At the PBEsol level, Hf6C (P-3m1, #164) shows an electron-phonon resistivity ρ_e-ph at room temperature in the lowest-resistivity direction (SOC included) of 31.66 μΩ·cm, an electrical resistivity anisotropy ratio (max/min) including spin-orbit coupling of 4.18, a phonon-limited resistivity at 77 K from the Ziman formula, including spin-orbit coupling of 8.16 μΩ·cm, a temperature coefficient of the phonon-limited resistivity at room temperature with spin-orbit coupling of 0.355 % per K, a τ_Drude (300 K, SOC) of 10.9 fs and a PBEsol+SOC intraband plasma frequency of 3.25 eV. At the PBEsol level, Sc2BiO (P4/nmm) shows an electron-phonon resistivity ρ_e-ph at room temperature in the lowest-resistivity direction (SOC included) of 31.27 μΩ·cm, an electrical resistivity anisotropy ratio (max/min) including spin-orbit coupling of 11.58, a phonon-limited resistivity at 77 K from the Ziman formula, including spin-orbit coupling of 6.04 μΩ·cm, a temperature coefficient of the phonon-limited resistivity at room temperature with spin-orbit coupling of 0.386 % per K, a τ_Drude (300 K, SOC) of 11.0 fs and a PBEsol+SOC intraband plasma frequency of 3.15 eV. At the PBEsol level, Nb4GeC2 (Cmcm) shows an electron-phonon resistivity ρ_e-ph at room temperature in the lowest-resistivity direction (SOC included) of 33.88 μΩ·cm, an electrical resistivity anisotropy ratio (max/min) including spin-orbit coupling of 1.55, a phonon-limited resistivity at 77 K from the Ziman formula, including spin-orbit coupling of 5.08 μΩ·cm, a temperature coefficient of the phonon-limited resistivity at room temperature with spin-orbit coupling of 0.404 % per K, a τ_Drude (300 K, SOC) of 11.0 fs and a PBEsol+SOC intraband plasma frequency of 3.22 eV. At the PBEsol level, SrAu2Sb2 (P2_1/m, #11) shows an electron-phonon resistivity ρ_e-ph at room temperature in the lowest-resistivity direction (SOC included) of 35.95 μΩ·cm, an electrical resistivity anisotropy ratio (max/min) including spin-orbit coupling of 4.78, a phonon-limited resistivity at 77 K from the Ziman formula, including spin-orbit coupling of 11.33 μΩ·cm, a temperature coefficient of the phonon-limited resistivity at room temperature with spin-orbit coupling of 0.341 % per K, a τ_Drude (300 K, SOC) of 8.2 fs and a PBEsol+SOC intraband plasma frequency of 3.44 eV. According to PBEsol, Ba2PdSn6 (P-3m1, #164) has an electron-phonon resistivity ρ_e-ph at room temperature in the lowest-resistivity direction (SOC included) of 32.34 μΩ·cm, an electrical resistivity anisotropy ratio (max/min) including spin-orbit coupling of 1.65, a phonon-limited resistivity at 77 K from the Ziman formula, including spin-orbit coupling of 8.15 μΩ·cm, a temperature coefficient of the phonon-limited resistivity at room temperature with spin-orbit coupling of 0.342 % per K, a τ_Drude (300 K, SOC) of 7.8 fs and a PBEsol+SOC intraband plasma frequency of 4.11 eV. At the PBEsol level, alpha-Ta2C (P-3m1) shows an electron-phonon resistivity ρ_e-ph at room temperature in the lowest-resistivity direction (SOC included) of 23.49 μΩ·cm, an electrical resistivity anisotropy ratio (max/min) including spin-orbit coupling of 1.35, a phonon-limited resistivity at 77 K from the Ziman formula, including spin-orbit coupling of 3.75 μΩ·cm, a temperature coefficient of the phonon-limited resistivity at room temperature with spin-orbit coupling of 0.408 % per K, a τ_Drude (300 K, SOC) of 27.0 fs and a PBEsol+SOC intraband plasma frequency of 2.52 eV.